Simulation summary

Q: What does r2SCAN+rVV10 give for amorphous Al$_{0.54}$La$_{0.31}$Si$_{0.15}$O$_{1.575}$ (remark: a learned potential made the glass; this method failed its lab check; its conductivities tend to be low)?
A: The thermal conductivity at 300 K from Allen-Feldman theory is 0.814 W/(m·K) and the heat diffusivity at 300 K is 0.380 mm²/s.

Q: What does r2SCAN+rVV10 give for amorphous Ge30As5Se65 (remark: a learned potential made the glass; this method failed its lab check; its conductivities tend to be low)?
A: The thermal conductivity at 300 K from Allen-Feldman theory is 0.156 W/(m·K) and the heat diffusivity at 300 K is 0.123 mm²/s.

Q: What does r2SCAN+rVV10 give for amorphous Sc$_{0.5}$Ta$_{0.5}$O$_2$ (remark: a learned potential made the glass; this method failed its lab check; its conductivities tend to be low)?
A: The thermal conductivity at 300 K from Allen-Feldman theory is 0.904 W/(m·K) and the heat diffusivity at 300 K is 0.358 mm²/s.

Q: What does r2SCAN+rVV10 give for amorphous C83Si10N7 at 3.096 g/cm³ (remark: a learned potential made the glass; the glass is under strong stress; this method failed its lab check; its conductivities tend to be low)?
A: The thermal conductivity at 300 K from Allen-Feldman theory is 1.72 W/(m·K) and the heat diffusivity at 300 K is 0.812 mm²/s.

Task: estimate the r2SCAN+rVV10 result for amorphous C46H32Si12B10 at 2.359 g/cm³ (remark: a learned potential made the glass; this method failed its lab check; its conductivities tend to be low).
Answer: thermal conductivity at 300 K from Allen-Feldman theory 1.04 W/(m·K) and heat diffusivity at 300 K 0.495 mm²/s

Task: estimate the r2SCAN+rVV10 result for amorphous Ge31In18S41Te10 (remark: a learned potential made the glass; this method failed its lab check; its conductivities tend to be low).
Answer: thermal conductivity at 300 K from Allen-Feldman theory 0.225 W/(m·K) and heat diffusivity at 300 K 0.147 mm²/s

Task: estimate the r2SCAN+rVV10 result for amorphous Ag$_{0.13}$Ge$_{0.16}$Te$_{0.71}$ (remark: a learned potential made the glass; this method failed its lab check; its conductivities tend to be low).
Answer: thermal conductivity at 300 K from Allen-Feldman theory 0.152 W/(m·K) and heat diffusivity at 300 K 0.119 mm²/s

Task: estimate the r2SCAN+rVV10 result for amorphous Zr76Ba17Ti7 oxide (remark: a learned potential made the glass; this method failed its lab check; its conductivities tend to be low).
Answer: thermal conductivity at 300 K from Allen-Feldman theory 0.845 W/(m·K) and heat diffusivity at 300 K 0.361 mm²/s

Task: estimate the r2SCAN+rVV10 result for amorphous Ta$_{0.84}$Si$_{0.16}$O$_{2.42}$ (remark: a learned potential made the glass; this method failed its lab check; its conductivities tend to be low).
Answer: thermal conductivity at 300 K from Allen-Feldman theory 0.620 W/(m·K) and heat diffusivity at 300 K 0.307 mm²/s

Q: What does r2SCAN+rVV10 give for amorphous As$_{0.37}$Te$_{0.63}$ (remark: a learned potential made the glass; this method failed its lab check; its conductivities tend to be low)?
A: The thermal conductivity at 300 K from Allen-Feldman theory is 0.129 W/(m·K) and the heat diffusivity at 300 K is 0.107 mm²/s.

Task: estimate the r2SCAN+rVV10 result for amorphous SiCaO$_x$N$_y$ (Si:Ca = 68:32, O:N = 77:23) (remark: a learned potential made the glass; this method failed its lab check; its conductivities tend to be low).
Answer: thermal conductivity at 300 K from Allen-Feldman theory 0.890 W/(m·K) and heat diffusivity at 300 K 0.452 mm²/s

Task: estimate the r2SCAN+rVV10 result for amorphous Hf$_{0.53}$Sr$_{0.47}$O$_{1.53}$ (remark: a learned potential made the glass; this method failed its lab check; its conductivities tend to be low).
Answer: thermal conductivity at 300 K from Allen-Feldman theory 0.659 W/(m·K) and heat diffusivity at 300 K 0.304 mm²/s